Calculated properties

GGA-PBEsol gives a neutral H_i center in Sn3AuPt4La2 (P-4m2, tetragonal) (30-atom simulation cell, with respect to the elemental phases) a formation enthalpy of -0.11 eV.
r2SCAN+D3(BJ) predicts that PdRhAs (10-10) (P-62m, hexagonal) (11.1-Å-thick slab) has an E_vac − E_F of 4.69 eV.
PET-OMAD-S (machine-learned potential) predicts that Y2GeSb (Cmcm, orthorhombic) (remark: without LO-TO splitting) has an ω_max(Γ) of 201 cm^-1.
SOGGA predicts that a (100) film of CeCoGe3 (about 11 Å thick, with Y for the outermost Ce) (remark: doubtful) has a DOS near E_F (about ±0.2 eV) of 0.997 states/eV per atom and a degree of spin polarisation around E_F of 28.00 %.
GGA-PBEsol predicts that a Li_Zn center in ZnZr5Sb3 (P63/mcm, hexagonal) (on 1 of 4 sublattice sites) has a DOS near E_F (about ±0.4 eV) of 0.554 states/eV per atom.
r²SCAN predicts that a (001) surface slab of PtNi2F8 (~8 Å thick, indexed on the ordered crystal's axes, outermost F replaced by Cl) has a maximum local spin moment of 1.734 μ_B.
r²SCAN predicts that Nb substituting for Zn (site 2 of 4) in 8H-ZnS (P63mc) (1 in 24) (remark: doubtful) has a ΔE_sub of 2.66 eV.
LDA predicts that a Se_Si center in SiS2 (P21/c, monoclinic) (on 1 of 12 sublattice sites) has a calculated largest energy gap near the Fermi level of 1.891 eV and a calculated energy of the lowest unoccupied state relative to the highest occupied state of 1.891 eV.
GGA-PBEsol predicts that the (101) surface of Ca3Ga2O6 (I4/mmm) (11.1 Å film) has an EA of 3.42 eV.
r2SCAN+rVV10+SOC gives Al substituting for Ge (site 1 of 5) in Ti4GaGe7 (C2) (1 in 28) a DOS near E_F (about ±0.4 eV) of 0.292 states/eV per atom.
r2SCAN+rVV10 predicts that a Cr_Se center (site 1 of 3) in ZrSe3 (P21/m, monoclinic) (on 1 of 24 sublattice sites) (remark: doubtful: the moment doesn't fit the electron count, so bands are partly filled on this k-mesh) has a net magnetic moment of the simulation cell (spin only) of 4.493 μ_B and a maximum local spin moment of 3.663 μ_B.
r²SCAN gives Al4Pd3Y2Mg (P-4m2, tetragonal) a lattice parameter a of 4.138 angstrom and a c-axis length of 11.14 angstrom.